{"formula": "Li₄HfS₄", "sg": "I4̄2m, #121", "xc": "HSE06+BSE", "binding energy E_bind of the lowest momentum-direct exciton [eV]": 1.181, "lowest bright exciton energy [eV]": 3.639, "refractive index at 589 nm including excitonic effects": 2.172}
{"formula": "Li2O", "sg": "Pnma", "case": "+1.2% biaxial strain in the (001) plane", "xc": "HSE06+BSE", "binding energy E_bind of the lowest momentum-direct exciton [eV]": 0.937, "lowest bright exciton energy [eV]": 6.442, "refractive index at 589 nm including excitonic effects": 1.812, "measured": "unstrained Li2O (Fm-3m): refractive index = 1.644 (at 589.3 nm, 293 K)"}
{"formula": "SrSiTeO₆", "sg": "P6̄c2, #188", "xc": "HSE06+BSE", "binding energy E_bind of the lowest momentum-direct exciton [eV]": 1.201, "refractive index at 589 nm including excitonic effects": 1.874}
{"formula": "rutile hafnium dioxide", "sg": "P4₂/mnm, #136", "xc": "HSE06+BSE", "binding energy E_bind of the lowest momentum-direct exciton [eV]": 0.422, "refractive index at 589 nm including excitonic effects": 2.155, "measured": "HfO2 (phase not stated): refractive index = 1.95 (infrared)"}
{"formula": "Ba2SrV2O8", "sg": "R-3m", "xc": "HSE06+BSE", "binding energy E_bind of the lowest momentum-direct exciton [eV]": 1.989, "lowest bright exciton energy [eV]": 3.765, "refractive index at 589 nm including excitonic effects": 1.985}
{"formula": "α-cristobalite silicon dioxide", "xc": "G0W0+BSE", "binding energy E_bind of the lowest momentum-direct exciton [eV]": 1.299, "refractive index at 589 nm including excitonic effects": 1.474, "measured": "refractive index = 1.487 (low-cristobalite, at 589 nm, 298 K, synthetic, mean index, white light, immersion); SiO2 (α-quartz, P3121): exciton binding energy = 0.6 eV (single crystal, approximate, absorption edge minus first exciton peak)"}